Simulation summary

formula, space group, case, method, remark, result
Sr7CrTa4V4O24, "Pc, no. 7", -, r2SCAN+U, -, "maximum local magnetic moment 3.00 μB; magnetic polarization J 0.00 T; lowest energy among non-FM spin configurations, referenced to FM -24 meV per magnetic atom"
RbNb3Mo2O14(101) surface, "Imm2, no. 44", -, DFT-r2SCAN, perhaps lowered by a distortion, surface energy σ 0.7 J/m²
La3SiTe2(10-1) surface, "C2/c, no. 15", -, r2SCAN+rVV10, -, surface energy σ 0.7 J/m²
Ac4Sb3F3, R-3m, -, DFT-r2SCAN, -, V/N 28 Å^3/atom
CuAu5In(102) surface, "P2_1/m, no. 11", -, DFT-r2SCAN, -, surface energy σ 0.8 J/m²
PtGe3O8, Pnn2, -, DFT-r2SCAN, -, V/N 10 Å^3/atom
PtGeO4, "Cmmm, no. 65", -, DFT-HSE06, -, calculated E_gap 1.2 eV
Na8Mg9Al6SiP16, "P1, no. 1", -, HSEsol, -, ΔH_f -0.7 eV per atom
BaHg3ZnTe5, "P2_13, no. 198", -, "r2SCAN, with faces that a learned potential relaxed and DFT didn't", -, 5 nm particle formation energy from slabs optimized with a machine learning potential rather than DFT -0.527 eV per atom
HfON, P-3m1, -, DFT-r2SCAN, -, calculated density 10.23 g/cm^3; cohesive energy per atom 6.91 eV per atom
MoBeB, "P6_3/mmc, no. 194", hydrogen interstitial defect, DFT (LDA), -, E_b of one added H atom -1.12 eV; relaxation volume of one H interstitial 2.6 Å^3; difference in total cell magnetic moment (with minus without one interstitial H atom) 0.00 μB
Sc2Co21B6, Fm-3m, (111) surface, DFT-r2SCAN, -, surface energy σ 2.3 J/m²